Within r2SCAN+U, CrF7Mo (P-1, no. 2) is found to have a maximum local magnetic moment of 2.40 μ_B, a magnetization of 0.00 T and an energetic preference for ferromagnetism over the lowest-lying alternative ordering of -7 meV per magnetic atom.

Ta5N3 (Cm) was studied in r2SCAN meta-GGA, where its atomic volume equals 13 Å^3/atom.

Within r2SCAN+rVV10, CuMnRhO4 (Imma) is found to have a modulus of rigidity (G) of 55 GPa and an E of 151 GPa.

Within r2SCAN meta-GGA, TaPtCu (Pnma) is found to have a bulk modulus K of 226 GPa.

Within the RPA on the volume (on r2SCAN's orbitals), HLi3O5W (P6_3mc, no. 186) is found to have a volume in the random-phase approximation of 14.38 Å^3/atom.

Within r2SCAN meta-GGA, AlNO4 (P6_3/m, no. 176) is found to have an atomic volume of 16 Å^3/atom.

GeSTe (P-3m1, no. 164) was studied in r2SCAN+rVV10, where its total magnetic moment per atom equals 0.0 Bohr magnetons per atom.

V3BO (Cmcm) was studied in r2SCAN meta-GGA, where its E_form equals -1.2 eV atom⁻¹.

Sr2YCoO5 (P1) was studied in r2SCAN+U, where its E_form equals -2.8 eV atom⁻¹.

Fe2O5V (C2/c, no. 15) was studied in r2SCAN+U, where its total magnetic moment per atom equals 0.0 Bohr magnetons per atom.

Al2B4CrMn3 (Pmm2, no. 25) was studied in r2SCAN meta-GGA, where its E_form equals -0.4 eV atom⁻¹.

Within r2SCAN meta-GGA, GaNbO2 (P-1, no. 2) is found to have an atomic volume of 15 Å^3/atom.

FeScSe3 (I4_1/amd, no. 141) was studied in r2SCAN+rVV10, where its atomic volume equals 23 Å^3/atom.

InKSe2 (R-3m, no. 166) was studied in r2SCAN meta-GGA, where its modulus of rigidity (G) equals 22 GPa and its E equals 56 GPa.

Within r2SCAN meta-GGA, PtIn2 (Fm-3m) is found to have a bulk modulus K of 108 GPa.

Within r2SCAN meta-GGA, Ni2Ti3V (Fd-3m, no. 227) (remark: the magnetic order is undecided) is found to have a maximum local magnetic moment of 0.55 μ_B, a magnetization of 0.37 T, a spin polarization ratio at the Fermi energy (absolute value) of 30 % and an energetic preference for ferromagnetism over the lowest-lying alternative ordering of 3 meV per magnetic atom.